Simulation summary

With PBEsol, we obtain for a neutral vacancy on the P sublattice (V_P) (next to 1 Al and 3 In) in monoclinic Al2In2P3As (Cm, no. 8) (+0.5% biaxial strain in the (001) plane of the ordered structure, 48-atom supercell, referenced to the pure elements) (remark: doubtful) a formation energy of 2.8 eV.

Calculations on a sheet of 2H-LaBr2 (P63/mmc) (4 layers) with PBE+D3(BJ) yield a density of states N(E) averaged over approximately EF ± 0.2 eV of 1.471 states/eV per atom.